According to DFT-r2SCAN, rhombohedral ordered Sc0.6Al0.4N [R-3m, #166] (ε_biax = +2% in the (0001) plane) (remark: without LO-TO splitting) has a highest zone-center phonon of 728 cm⁻¹.
According to PBEsol+D3(BJ)-ATM, tetragonal RbCsTe [P4/nmm, #129] (ε_biax = -1.5% in the (001) plane) (remark: without LO-TO splitting) has a highest zone-center phonon of 95 cm⁻¹.
At the MACE-MPA-0 (machine-learned potential) level, trigonal Hg2Cd3MgTe6 [P3m1, #156] (uniaxial strain ε = +1.2% along [1-100]) (remark: without LO-TO splitting) shows a highest zone-center phonon of 235 cm⁻¹.
According to B3LYP, rhombohedral ordered CdS0.8Se0.2 [R3m, #160] (P = 8 GPa) (remark: without LO-TO splitting) has a highest zone-center phonon of 330 cm⁻¹.
At the DFT-PBEsol level, rhombohedral AlGa5InAs7 [R3m, #160] (remark: without LO-TO splitting) shows a highest zone-center phonon of 371 cm⁻¹.
According to SevenNet-l3i5 (machine-learned potential), tetragonal Ag2CuCoCa4N2 [I4/mmm, #139] (remark: without LO-TO splitting) has a highest zone-center phonon of 762 cm⁻¹.
At the DFT-HSE06 level, hexagonal MnCd2S3 [P63mc, #186] (ε_biax = +3% in the (11-20) plane) (remark: not the ground state; without LO-TO splitting) shows a highest zone-center phonon of 313 cm⁻¹.
At the PET-MAD-S 1.6 (machine-learned potential) level, γ′-Co3Ta (ε_biax = +0.75% in the (001) plane) (remark: without LO-TO splitting) shows a highest zone-center phonon of 257 cm⁻¹.